Formula	Symmetry	System	experiment	Functional	Remark	Result
wurtzite CdSe	P6₃mc, no. 186	ε_[0001] = +0.5%, uniaxial	unstrained CdSe (wurtzite, P63mc): band gap = 1.75 eV (298 K)	PBEsol+D3(BJ)	-	computed band gap 0.77 eV
ZrTa₃N₄	R-3m, no. 166	P = 2 GPa	-	LDA	-	density of states within about 0.2 eV of the Fermi level 0.413 states/eV per atom
SnSi₁₁	C2, no. 5	-	-	GFN1-xTB (tight binding)	-	lowest optical phonon at the zone centre (negative if imaginary) 78.38 cm⁻¹
TiTaRuCo	F-43m, no. 216	P = 2 GPa	-	PBE	doubtful: the run may have ended in a false, metastable or unconverged electronic or spin state	net moment 0.00 μB/atom
GeGaSbTe₄	I-4m2, no. 119	-	-	PET-OMat-S (machine-learned potential)	-	energy of formation -0.03 eV/atom
MnFeNiO4	Imma	-	-	MACE-MPA-0 (machine-learned potential)	-	volume 11.1 Å³/atom
InTaO₄	Cmc2₁, no. 36	in the TlTaO₄ lattice	-	PBE	-	mean distance to the nearest neighbour 2.019 Å; mean distance from the In site to its 6 nearest neighbours 2.333 Å
Ni₃GaN	Pm-3m, no. 221	in the Mn₃GaN lattice	-	r2SCAN	-	density of states within about 0.2 eV of the Fermi level 0.316 states/eV per atom; largest spin moment on one atom 0.000 μB
La2CoP2Se	P-6m2	-	-	PBEsol	-	density 4.467 g/cm³; mean distance to the nearest neighbour 2.536 Å; lattice constant a 4.395 Å; lattice constant c 10.62 Å; mean distance from the Co site to its 2 nearest neighbours 2.127 Å
GaAl₂	P-3m1, no. 164	-	-	SevenNet-l3i5 (machine-learned potential)	doubtful: it relaxed to a cell whose proportions differ from the given one's by over 8%	energy of formation 0.02 eV/atom
LaPdGa₆	P4/mmm, no. 123	(110) biaxial strain, ε = -1.2%	-	PBE	-	density of states within about 0.2 eV of the Fermi level 0.313 states/eV per atom; energy relative to the unstrained cell 2.159 meV/atom; mean in-plane stress, positive in tension -1.379 GPa
FeOF	Pmn2₁, no. 31	(001) biaxial strain, ε = -2.4%	-	r2SCAN	-	longest distance from O to its first shell of neighbours 1.897 Å; strain normal to the (001) plane 3.077 %
Li₃TaNb₂O₉	Cm, no. 8	-	-	PBEsol	-	volume 12.3 Å³/atom
cubic ZrO₂	Fm-3m, no. 225	-	-	PW91	-	mean electron mass 0.81 m_e
HfZrTi2Si4	Pm	+3.6% biaxial strain in the (001) plane	-	PBEsol	-	lattice constant a 5.303 Å; lattice constant b 3.822 Å; lattice constant c 6.513 Å; density 6.011 g/cm³; mean distance to the nearest neighbour 2.577 Å; shortest distance from Hf to its first shell of neighbours 2.685 Å
GaAl₆P₇	R3m, no. 160	ε_[1-100] = +2%, uniaxial	-	MACE-MPA-0+D3(BJ) (machine-learned potential)	-	energy relative to the unstrained cell 2.980 meV/atom; uniaxial stress, positive in tension 2.400 GPa